Computed values

zinc blende Zn0.67Mg0.33O with Zr on 2.08% of the cation sites and compensating vacancies on 2.08% of the cation sites, stress-free, one quasi-random Zn30Mg16ZrO48 cell / LDA (remark: the same calculation in HSE06 missed its lab check) / calculated band gap (counting any defect levels) 1.25 eV
Y-substituted wurtzite AlN (16.7% of all cation sites) with substitution limited to every second c-plane cation layer, Al$_{40}$Y$_{8}$N$_{48}$ cell relaxed to zero stress, P reversal in 48 f.u., lowest-energy path obtained with no constraints imposed / HSE06 on r²SCAN+rVV10 geometries / calculated band gap (at the transition state) 3.97 eV
h-BN-like AlN with 4.17% Nd substitution on the cation sublattice, layers constrained to be planar, relaxed lattice parameters and positions (zero stress), one Al$_{46}$Nd$_{2}$N$_{48}$ SQS, no configurational averaging / HSE06 on r²SCAN+rVV10 geometries (remark: this method missed its lab check; 4f levels left out) / calculated band gap (counting any defect levels) 4.27 eV
polar Pca2₁ phase of ZrO$_{2}$ with 3.12 cat.% Sc and Cl on 1.56% of anion sites, zero stress, single Zr$_{31}$ScO$_{63}$Cl SQS, homogeneous polarization switching via Pbcm, O ions crossing the cation planes / HSE06 on r²SCAN+rVV10 geometries / calculated band gap (at the transition state) 5.38 eV
a CuInP2S6-type monolayer of AgAlP2S6, relaxed from a polar start, dipole pointing up / r²SCAN+rVV10 (remark: not checked against measurements; it has no polar well) / calculated band gap 2.48 eV
polar orthorhombic (Pca21) Hf0.5Zr0.5O2 with Mg on 6.25% of the cation sites and compensating vacancies on 3.12% of the O sites, (111) film at -2% biaxial strain, one quasi-random Hf15Zr15Mg2O62 cell, uniform polarization reversal with oxygen crossing the cation planes, through Pbcm / HSE06 on r²SCAN+rVV10 geometries / calculated band gap (at the transition state) 4.98 eV
a bilayer of HfSSe (S-Hf-Se from the bottom) on HfS2 in AbC BaC stacking, sites lettered from the bottom, anions in capitals, strained to a common lattice / HSE06 on r²SCAN+rVV10 geometries (remark: not checked against measurements) / calculated band gap 1.35 eV
antipolar orthorhombic (Pbca) ZrO2 with La on 6.25% of the cation sites and compensating vacancies on 1.56% of the O sites, clamped to the polar phase's (001) plane at -1% biaxial strain, in its own lowest orientation, one quasi-random Zr30La2O63 cell / LDA (remark: not checked against measurements) / calculated band gap (counting any defect levels) 3.47 eV